Computed values

With PET-OMat-S (machine-learned potential), we obtain for Pb3Ge2SSe4 (space group R3m, no. 160) a mean atomic volume of 26.9 Å3/atom.
With LDA, we obtain for TiNbN2 (space group P4/mmm) (+1.6% biaxial strain in the (001) plane) a mean atomic volume of 10.1 Å3/atom.
With rev-vdW-DF2, we obtain for SbNO2F6 (space group Cmmm, no. 65) (at p = 2 GPa) (remark: doubtful: two programs disagree under rev-vdW-DF2) a mean atomic volume of 12.4 Å3/atom.
Calculations on KTi2NbO6 (space group C2/m) with r²SCAN yield an average first-shell bond length around the Ti site of 2.277 Å.
With rev-vdW-DF2, we obtain for UCu2Ge2 (space group P4/nmm, no. 129) a theoretical energy gap of 0.00 eV. Experiment gives UCu2Ge2 (ThCr2Si2 type, I4/mmm) a band gap of 0 eV (a metal, no gap).
Calculations on scheelite-type BaWO4 (-3.6% [001] uniaxial strain) with GGA-PBEsol yield a mean atomic volume of 16.3 Å3/atom.
Calculations on Sc6RuTe2 (space group P-62m, no. 189) with MS-PBEl (remark: doubtful: the cells may differ in a second way, such as a distortion that only some of them made, so their differences needn't come from the stated change) yield an electronic density of states near the Fermi level (within about 0.2 eV) of 0.999 states/eV per atom.
Calculations on HfOI2 (space group R3m, no. 160) with r2SCAN+rVV10 yield an E_onset (α = 10 μm⁻¹) of 2.994 eV, a power reflection coefficient at 589 nm of 23.32 %, a refractive index at 589 nm of 2.863, an optical extinction coefficient at a wavelength of 589 nm of 0.115, a refractive index at 193 nm of 2.121 and an optical extinction coefficient at a wavelength of 193 nm of 1.301.